Calculated properties

Q: What does HSE06 hybrid DFT give for germanium on the zirconium site adjacent to a native oxygen interstitial in monoclinic ZrO2 in #14 (charge +1, spin 1/2, about C1 symmetry, nucleus: Zr with 8 O at 2.07 to 2.83 Å, 2.21 Å from the atom with the most spin)?
A: The quadrupole interaction constant eQV_zz/h for zirconium-91 is 28.7 MHz, the EFG asymmetry parameter η is 0.76, the Voronoi spin population of the atom is -0.001 electrons and the d-projected spin magnetization within the atom's PAW sphere is -0.002 electrons.